According to GGA-PBE, the As₂K₂Ni (100) surface in Cmcm (9.6 Å thick film) has a work function of 2.25 eV. At the GGA-PBEsol level, the ordered InP₀.₅As₀.₂₅Sb₀.₂₅ (010) surface in Cm (10.9 Å thick film) shows an E_vac − E_VBM of 4.92 eV. At the GGA-PBE level, the (11-20) facet of cesium oxide (Cs₂O) in R-3m (8.5 Å thick film) shows a CBM depth below vacuum of 1.43 eV. As measured, Cs2O (R-3m) has an electron affinity of 0.6 eV (approximate). According to GGA-PBE, the m-zirconia (001) surface (5.3 Å thick film) has a CBM depth below vacuum of 3.14 eV. Experimentally, ZrO2 (phase not stated) has an electron affinity of 2.4 eV. At the GGA-PBEsol level, Ti₅Zr in P-6m2 shows an electronic DOS in a window of about ±0.4 eV centered on the Fermi energy of 1.205 states/eV per atom. At the GGA-PBE level, a neutral Ir_Pt center (next to 2 Pd, 2 Pt and 6 Si) in IrPdPt₂Si₄ in Pm (32-atom simulation cell) shows an electronic DOS in a window of about ±0.4 eV centered on the Fermi energy of 0.232 states/eV per atom. At the GGA-PBEsol level, the (11-20) surface of GaAl2As2P in P3m1 (7.9 Å film) shows a surface energy γ of 0.80 J/m2. At the GGA-PBE level, a neutral Br interstitial in KInBr2 in P-3m1 (36-atom cell, from the pure elements) shows a formation energy of 0.40 eV.